Computed values

niobium (Im-3m), substitutional Co dopant (CoNb) by PBEsol + defect scattering theory (remark: it's magnetic in only some functionals) => specific residual resistivity (dilute limit) 2.48 μΩ cm per at.%
dissociation of [NbF5(OH)]⁻ into [NbOF5]²⁻ and H⁺ in water by LC-ωPBE-D3(BJ)/SMD//B3LYP-D4 with no outer waters and a literature proton hydration energy (remark: the same calculation in ωB97M-V/SMD missed its lab check; the method's mean absolute error on like measurements is 4.1 log units) => pKa value at 25 °C 5.6
a-InGaZnO4 at a low density of 4.75 g/cm³, O atom (bonded to 1 In and 2 Ga at 1.87 to 2.05 Å), pristine, quenched model 6 by r²SCAN with semicore states (remark: such values missed their lab check; a learned potential made the glass) => ¹⁷O quadrupole coupling constant (C_Q) 6.73 MHz
wet-etch reaction in which aqueous HF2⁻ breaks the Ge-Ge bond of germanium modeled as a GeH2(GeH3)-GeH3 cluster, with 3 extra water molecules treated explicitly, 1 mol L⁻¹ etchant, direct pathway involving no adduct by DLPNO-CCSD(T)/CBS//B3LYP-D4 plus ωB97M-V/SMD solvation (remark: this method missed its lab check) => relative Gibbs energy of the pre-reactive complex (25 °C, separated reactants as zero) 31.2 kJ/mol, Gibbs energy of the transition state relative to the separated reactants (Ge-F forms, Ge-Ge breaks and H transfer, 25 °C) 157.8 kJ/mol, free energy of the product complex with respect to the isolated reactants at 25 °C 53.5 kJ/mol
one adsorbed aluminum atom on a dimerized Si(100)-(2×1) surface whose dimer atoms each carry a single hydrogen atom, surface reaction allowed by PBEsol (remark: the same calculation in r2SCAN+rVV10 missed its lab check; it reacts with the surface, and a lower structure may well be missing) => −E_ads, relative to the free atom (positive for stable adsorption) 1.77 eV
glassy In2O3, O atom (bonded to 4 In at 2.16 to 2.35 Å), pristine, quenched model 1 by r²SCAN with semicore states (remark: such values missed their lab check; a learned potential made the glass) => ¹⁷O quadrupole coupling constant (C_Q) 1.28 MHz
bare β-Si3N4 (0001) surface, Hf atom (bonded to 4 Cl, and to 3 N of the surface) of intact adsorbed HfCl4, at a coverage of 0.67/nm² by r²SCAN+rVV10 (remark: the surface is metastable, as it has a lower form; partly dissociated, with a bond stretched by over 18%) => distance from Hf to its nearest bonded Cl neighbour 2.38 Å, maximum Hf–Cl bond length 2.74 Å, Hf(adsorbate)-N(surface) bond distance 2.21 Å, Δz above the uppermost heavy atom of the adsorbate-free surface 0.8 Å
the gas-phase dissociation SnCl3(OH) → SnCl2(OH) + Cl by B2GP-PLYP-D3(BJ)//ωB97X-D3(BJ) (remark: not checked against measurements) => dissociation energy at 0 K 3.54 eV
BaPdAs (P-6m2), r²SCAN geometry by r²SCAN + Boltzmann transport with a constant mean free path (remark: this method missed its lab check; without dispersion, so weakly bound layers or chains may lie too far apart; so anisotropic that a polycrystal's value can lie far from the mean) => 295 K ordinary Hall coeff. (low field, B along a, − for electrons, + for holes) 8.36 ×10⁻¹⁰ m³/C, normal Hall coefficient at 295 K in a weak magnetic field parallel to c (negative for n-type conduction) 5.24 ×10⁻¹⁰ m³/C, orientationally averaged weak-field ordinary Hall coefficient at 295 K 7.32 ×10⁻¹⁰ m³/C
*SiClI2 → *SiI2 + *Cl on the Co/Si-terminated CoSi2(110) facet by harmonic transition-state theory on r²SCAN+rVV10//rev-vdW-DF2 (remark: the same calculation in rev-vdW-DF2 missed its lab check on barriers) => log10 of the forward rate constant in s⁻¹ at 200 °C 7.1, log10 of the forward rate constant in s⁻¹ at 300 °C 8.1, log10 of the forward rate constant in s⁻¹ at 400 °C 8.7
beta-silicon carbide, interstitial C (C_i), 3C polytype, charge 0, spin 1, about D2d symmetry, nucleus: Si with 4 C at 1.78 to 1.89 Å, 1.78 Å from the atom with the most spin, mean of 4 alike by r²SCAN on HSE06 geometries => Voronoi spin population of the atom 0.050 electrons
Br* on Ru(0001) with 1 ML H* in fcc hollows, surface coverage 0.99 /nm² by vdW-DF2 (remark: not checked against measurements; a bond of the surface opens) => binding energy to the surface (negative if bound) -1.85 eV, binding energy relative to ½ Br2 (negative = more stable than ½ Br2) -0.79 eV
adsorbed HI on Al-terminated Al3Ti(110) by r²SCAN+rVV10//rev-vdW-DF2 (remark: the same calculation in rev-vdW-DF2 missed its lab check; some starts fell apart, so it may be short-lived) => ΔE_ads (negative for stable adsorption) -0.28 eV
bare Ni(111), ordered monolayer of the thiol C2H6S (R-SH → RS* + ½ H2, R = ethyl), 4.81 molecules per nm², 1 per cell by optB88-vdW on rev-vdW-DF2 geometries (remark: not checked against measurements; uncertain by about 0.2 μB) => adsorbate-induced shift in the spin moment of the FM slab -0.4 μB per molecule
gas-phase reaction of AlH(CH3)2 with SiH3N(CH3)2 to give AlH(N(CH3)2)(CH3) and SiH3CH3 by PW6B95-D3(BJ)//ωB97X-D3(BJ) (remark: not checked against measurements) => enthalpy change from reactants to products at 298 K -51.1 kJ/mol
interstitial N2 molecule in a-InZnO with In:Zn = 1:5, Fermi level at the CBM, referenced to gas-phase N2 by r2SCAN (remark: a learned potential made the glass; not checked against measurements; without dispersion) => standard deviation of the formation energy across sites adjacent to voids in charge state 0 0.41 eV
RuAl (Pm-3m), Re on Al's site by RPBE + defect scattering theory (remark: not checked against measurements) => specific residual resistivity (dilute limit) 5.33 μΩ cm per at.%
perovskite-type SrTiO3 in which calcium replaces 4 of the strontium atoms in 8 formula units, one quasi-random cell, (110) film at -2% biaxial strain, space group Pm, pseudocubic axes a ≤ b, single domain at 0 K and fixed strain by LDA (remark: the same calculation in r2SCAN+rVV10 missed its lab check; the perovskite cell's tilts and polarity may come from its cation order; for one orientation of the dopants; the cell is polar, so this may be a frozen ferroelectric's response; omits the quantum motion that keeps real SrTiO3 non-polar) => out-of-plane εr between E = −1 and +1 MV/cm 106, induced OOP polarization at 1 MV/cm (dielectrically stiffer sense) 8.31 μC/cm², energy-storage density W at 1 MV/cm normal to the film in the stiffer sense 3.93 J/cm³
polar orthorhombic ZrO2 (space group Pca2₁), film orientation (111), biaxial strain ε = +2% by LDA (remark: not checked against measurements) => lattice parameter a 5.259 Å, lattice constant b 5.056 Å, unit-cell parameter c 5.062 Å
hafnium silicate (I4_1/amd), O vacancy defect (VO), spin-1/2 center with charge -3, near-Cs symmetry by PBEsol on HSE06 geometries (remark: the state is in doubt) => total spin population on the Hf atoms 0.48 electrons, total spin population on the O atoms 0.29 electrons, total spin population on the Si atoms 0.22 electrons
perovskite-type SrTiO3 with 1 W on the Ti sublattice and 1 vacancy on the Sr sublattice per 8 formula units, lowest arrangement found, stress-free, space group R3 by r²SCAN+rVV10 (remark: not checked against measurements) => largest deviation of O from its ideal lattice site 0.18 Å
Au(H2O)2+ + C2H2N3- = Au(C2H3N3)(OH) + H2O (aqueous), ligand, in any protonation state: 1,2,4-triazole by LC-ωPBE-D3(BJ)/SMD//B3LYP-D4 with no outer waters (remark: the same calculation in ωB97M-V/SMD missed its lab check; the method's mean absolute error on like measurements is 8.8 log units) => log10 of the association constant at 25 °C 22.5
Ir(MeCp)(chd) adsorbed on Ir(111) precovered with 1.2 (MeCp) per nm², 1.61 nm² cell, chd: 1,3-cyclohexadiene by rev-vdW-DF2 => largest Ir-C bond length inside the adsorbate 2.27 Å, r_max(C–C), adsorbate-internal bonds 1.54 Å
amorphous Al2O3 with 7.2 OH groups per square nanometer and the Mo(C6H6) adsorbate left when Mo(C6H6)2 reacts and C6H6 leaves, reaction Mo(C6H6)* + H2 → MoH(C6H6)* + H* (with that H on an atom that held the fragment), 1.11 nm² supercell, gas pressure 10 Pa by transition-state theory on r²SCAN+rVV10 (remark: not checked against measurements; a lower path may exist; one patch of a glass that a learned potential made; the precursor's own reaction is doubtful; the saddle may be that of another motion; the slab has a lower form; with estimated vibrations) => log10 A (s⁻¹), reaction from the adsorbed state, 250 °C 13.4, log10 of the rate constant from the adsorbed state in s⁻¹ at 250 °C -7.7
amorphous Ga2O3, H atom (neighbours Ga at 1.56 Å (which has 3 O), Ga at 1.92 Å (4 O); nearest O at 2.20 and 2.56 Å) at an O vacancy holding two H (charge +2; as one H on metal and a hydroxyl; the missing O was bonded to 4 Ga; nearest metals Ga at 1.8 Å, Ga at 2.1 Å, Ga at 2.2 Å, Ga at 2.4 Å and Ga at 3.3 Å) by r2SCAN (remark: such values missed their lab check, which had only other elements; a learned potential made the glass) => ²H C_Q 0.083 MHz, η (EFG) 0.33
one H2O molecule on freestanding O-doped porous monolayer h-BN (one N and the three adjacent atoms removed, O substituting for the 6 rim atoms), activated complex for permeation by HSE06-D3(BJ) on r²SCAN+rVV10 geometries => calculated HOMO–LUMO gap at the Γ point in a periodic sheet of 68 atoms 5.36 eV
gas-phase reaction PMe2(nPr) → PMe2 + nPr by ωB97M(2)//PBE0-D3(BJ) => bond dissociation enthalpy at 298 K 307.1 kJ/mol
gallium nitride, Pt atom occupying a Ga lattice site (PtGa) by DD-RSH-CAM (remark: a charge may not be stable) => highest stable charge q 3 e, minimum stable charge q_min -2 e
SiCl3OH adsorbed on Si-terminated tetragonal MoSi2(112) by rev-vdW-DF2 (remark: this method missed its lab check on binding energies) => Gibbs adsorption energy within the harmonic approximation at 200 °C and 10 Pa 0.73 eV, Gibbs adsorption energy within the harmonic approximation at 300 °C and 10 Pa 0.99 eV, Gibbs adsorption energy within the harmonic approximation at 400 °C and 10 Pa 1.24 eV
isolated P⁰–Y⁰ atom pair, collision: head-on, energy: CM frame, electronic state: lowest found by scalar-relativistic PBE0 (remark: not checked against measurements) => classical turning point at 1 eV 1.807 Å, classical turning point at 3 eV 1.724 Å, classical turning point at 10 eV 1.546 Å, classical turning point at 30 eV 1.313 Å, classical turning point at 100 eV 1.036 Å, classical turning point at 300 eV 0.769 Å
amorphous HfO2 with 6.7 OH per nm², reaction Hf(NMe2)4 → HfC8H24N4(H)* (in which the surface's O-H bond parts, with what it took from the surface in brackets; Hf(NMe2)4 = tetrakis(dimethylamido)hafnium) at a full inhibitor layer of methanethiol (bound by MeSH + OH* → CH3S* + H2O; 3.3 per nm²), less one molecule per cell,, 1.19 nm² cell by r²SCAN+rVV10 (remark: not checked against measurements; one patch of a glass that a learned potential made) => ΔE_rxn (separated reactants → adsorbed products) -1.89 eV
bare (100) face of TiN, surface N atom (bonded to 2 Ti, and to N of the adsorbate; 1.1 Å above the adsorbate-free surface's top heavy atom) beside adsorbed atomic N, at a coverage of 0.86/nm² by PBEsol ΔSCF on r²SCAN+rVV10 geometries (remark: its lab check passed, but had no case like this; a bond of the surface opens) => Fermi-referenced N 1s XPS binding energy calibrated to a single measured peak 397.27 eV, nitrogen 1s core-electron binding energy shift (ΔCEBE) from the same level in the substrate -0.16 eV